{"formula": "CdHg2S3", "sg": "C2, no. 5", "case": "neutral mercury-site vacancy (VHg), 24-atom supercell, elemental reference states", "xc": "r2SCAN+SOC", "remark": "doubtful: it includes the strain energy of another functional's geometry", "E_f [eV]": 2.10}
{"formula": "Rb2HfClBr5", "sg": "I4mm, no. 107", "case": "neutral antisite bromine on the chlorine sublattice (BrCl), 36-atom supercell, elemental reference states", "xc": "r2SCAN+D3(BJ)-ATM", "E_f [eV]": 0.43}
{"formula": "ordered Sc0.75In0.125Al0.125N", "sg": "Cm, no. 8", "case": "neutral scandium-site vacancy (VSc) (site 4 of 6), 32-atom supercell, elemental reference states", "xc": "r2SCAN+SOC", "remark": "doubtful: it includes the strain energy of another functional's geometry", "E_f [eV]": 9.80}
{"formula": "Tl2SeBr6", "sg": "I4/m, no. 87", "case": "neutral thallium-site vacancy (VTl), 36-atom supercell, elemental reference states", "xc": "r2SCAN", "E_f [eV]": 3.05}
{"formula": "CuAsSe2", "sg": "Pnma", "case": "neutral Cu interstitial, 32-atom cell, from the pure elements", "xc": "PET-MAD-S 1.6+D3(BJ) (machine-learned potential)", "E_f [eV]": 0.66}
{"formula": "ordered In0.5Ga0.5P0.25Sb0.75", "sg": "P3m1, no. 156", "case": "neutral interstitial phosphorus (P(i)), 32-atom supercell, elemental reference states", "xc": "HSE06", "remark": "doubtful: it includes the strain energy of another functional's geometry", "E_f [eV]": 2.61}
{"formula": "RbSO2H", "sg": "C2/m, no. 12", "case": "neutral rubidium-site vacancy (VRb) (10-fold site), 40-atom supercell, elemental reference states", "xc": "r2SCAN+rVV10", "remark": "doubtful: the cell isn't fully relaxed", "E_f [eV]": 5.15}
{"formula": "BaAg2SiSe2Te2", "sg": "C2, no. 5", "case": "neutral antisite silicon on the tellurium sublattice (SiTe), 32-atom supercell, elemental reference states", "xc": "r2SCAN", "E_f [eV]": 2.42}